α-cristobalite SiO2(101) surface with 4.9 NH2/nm², band of the Hf-N stretch of N bonded to two C and Hf (mixed with the rock of CH3 bonded to C; rock of CH3 bonded to N; 2 modes per cell) at the reacting site after the step N-H* + Hf(NEtMe)4 → N-Hf(NEtMe)3* + HNEtMe, cell area 1.6 nm² / GGA-PBEsol (remark: not checked against measurements; one of several forms of this termination; the product may have lower forms; rough, from few k-points) / integrated IR absorption intensity per cell, summed over both in-plane polarisations: 140 km/mol
adsorbate-free Si(001)-(2x1), band of the Si-H stretch of SiH bonded to three Si (one mode per cell) at the reacting site after the step AsH3(g) → AsH2* + H* (at the two atoms of one dimer (bare Si and bare Si)), cell area 2.4 nm² / GGA-PBEsol (remark: not checked against measurements; the product may have lower forms) / IR intensity per cell from the dynamic dipole normal to the surface: 10 km/mol